Computed values

| Crystal | Space group | Case | Theory | Remark | Result |
|---|---|---|---|---|---|
| Zn2SnO4 | P4122 | Re on Sn's site | r²SCAN with HSE06 band edges | - | highest thermodynamically stable charge state 3 e; minimum stable charge state 0.00 e |
| Ge4Se3S | P-1 | Sn on S's site, an ordered alloy | HSE | a further charge may be stable; a charge may not be stable | highest thermodynamically stable charge state 4 e |
| HfZrO4 | Cmmm, orthorhombic | rhodium atom occupying a hafnium lattice site | r²SCAN with HSE06 band edges | a charge may not be stable; a further charge may be stable; the carriers may be the host's own | highest thermodynamically stable charge state 3 e |
| MgZnSe2 | P-4m2 | interstitial O, an ordered alloy | r²SCAN+rVV10 with HSE06 band edges | a lower state may be missing | highest thermodynamically stable charge state 1 e; minimum stable charge state -2 e |